DFT results

[r2SCAN+U] Sr2EuCu2NbO8 in I4/mcm: Cu–O nearest-neighbor distance = 1.94 angstrom, Nb–O nearest-neighbor distance = 1.95 angstrom, Eu–O nearest-neighbor distance = 2.44 angstrom, Sr–O nearest-neighbor distance = 2.73 angstrom
[r²SCAN] Cr-Fe-Ni compound CrFe2Ni2 in P-1: nearest-neighbour Ni–Ni distance = 2.48 angstrom, Fe–Ni nearest-neighbor distance = 2.49 angstrom, Cr–Fe nearest-neighbor distance = 2.50 angstrom
[r²SCAN] silver copper oxide (AgCu2O4) in I41/a: Cu–O nearest-neighbor distance = 1.84 angstrom, Ag–O nearest-neighbor distance = 2.10 angstrom
[r2SCAN+rVV10] rubidium zinc bromide (RbZnBr3) in Cmc21: Zn–Br nearest-neighbor distance = 2.37 angstrom, Rb–Br nearest-neighbor distance = 3.56 angstrom
[r²SCAN] RaMgC2O6 in R-3m: C–O nearest-neighbor distance = 1.28 angstrom, Mg–O nearest-neighbor distance = 2.07 angstrom, Ra–O nearest-neighbor distance = 2.99 angstrom
[r²SCAN] K2GeF6 in P63mc: Ge–F nearest-neighbor distance = 1.80 angstrom, K–F nearest-neighbor distance = 2.80 angstrom
[r²SCAN] strontium silver silicide (Sr3AgSi2) in Pnma: Ag–Si nearest-neighbor distance = 2.64 angstrom, Sr–Ag nearest-neighbor distance = 3.20 angstrom
[r²SCAN] CuAsF6 in C2/m: As–F nearest-neighbor distance = 1.77 angstrom, Cu–F nearest-neighbor distance = 2.13 angstrom
[r²SCAN] Ta-W-Mo-Mn compound TaWMoMn in F-43m: Ta–Mo nearest-neighbor distance = 2.69 angstrom, W–Mn nearest-neighbor distance = 2.69 angstrom
[r2SCAN+rVV10] C12H14Cu3N16O6 in P-1: O–H nearest-neighbor distance = 0.98 angstrom, C–H nearest-neighbor distance = 1.08 angstrom, nearest-neighbour N–N distance = 1.15 angstrom, C–O nearest-neighbor distance = 1.24 angstrom, C–N nearest-neighbor distance = 1.33 angstrom, Cu–O nearest-neighbor distance = 1.95 angstrom
[r2SCAN+rVV10] Sc4PBr5 in C2/m: Sc–P nearest-neighbor distance = 2.43 angstrom, Sc–Br nearest-neighbor distance = 2.71 angstrom
[r2SCAN+rVV10] C10H8N4O2 in P21/c: C–H nearest-neighbor distance = 1.08 angstrom, C–N nearest-neighbor distance = 1.17 angstrom, C–O nearest-neighbor distance = 1.31 angstrom
[r²SCAN] Zr-Co-Ru compound Zr8Co2Ru in C2/m: Zr–Co nearest-neighbor distance = 2.39 angstrom, Zr–Ru nearest-neighbor distance = 2.74 angstrom
[r2SCAN+rVV10] SrAgTe2 in I4/mmm: Ag–Te nearest-neighbor distance = 2.91 angstrom, nearest-neighbour Te–Te distance = 3.26 angstrom, Sr–Te nearest-neighbor distance = 3.33 angstrom
[r²SCAN] SnMgTeO6 in P-31c: Te–O nearest-neighbor distance = 1.93 angstrom, Sn–O nearest-neighbor distance = 2.06 angstrom, Mg–O nearest-neighbor distance = 2.18 angstrom
[r²SCAN] LaFe2B2 in I4/mmm: Fe–B nearest-neighbor distance = 2.01 angstrom, La–B nearest-neighbor distance = 3.08 angstrom
[r2SCAN+U] calcium chromium oxide (CaCr2O4) in Pmmn: Cr–O nearest-neighbor distance = 1.96 angstrom, Ca–O nearest-neighbor distance = 2.28 angstrom
[r2SCAN+U] thallium silver neptunium chloride (Tl2AgNpCl8) in P2/m: Ag–Cl nearest-neighbor distance = 2.39 angstrom, Np–Cl nearest-neighbor distance = 2.61 angstrom, Tl–Cl nearest-neighbor distance = 3.06 angstrom
[r²SCAN] Ca-Ti-Ir compound CaTi2Ir3 in P4/mmm: Ti–Ir nearest-neighbor distance = 2.57 angstrom, nearest-neighbour Ca–Ca distance = 3.06 angstrom
[r²SCAN] terbium rhodium silicide (Tb2RhSi3) in P63/mmc: Rh–Si nearest-neighbor distance = 2.36 angstrom, Tb–Rh nearest-neighbor distance = 3.02 angstrom, Tb–Si nearest-neighbor distance = 3.04 angstrom
[r²SCAN] Au-Zn-Bi compound Au4ZnBi in P4/mmm: Au–Zn nearest-neighbor distance = 2.73 angstrom, nearest-neighbour Au–Au distance = 2.85 angstrom, Au–Bi nearest-neighbor distance = 3.17 angstrom
[r²SCAN] La-Y-Pd compound LaYPd6 in P4/mmm: nearest-neighbour Pd–Pd distance = 2.89 angstrom, Y–Pd nearest-neighbor distance = 2.89 angstrom, La–Pd nearest-neighbor distance = 2.94 angstrom
[r2SCAN+rVV10] CdH2SCl2 in Cmc21: H–S nearest-neighbor distance = 1.36 angstrom, H–Cl nearest-neighbor distance = 2.49 angstrom, Cd–Cl nearest-neighbor distance = 2.57 angstrom
[r2SCAN+rVV10] sodium uranium telluride (Na5UTe5) in C2/m: U–Te nearest-neighbor distance = 2.97 angstrom, Na–Te nearest-neighbor distance = 3.01 angstrom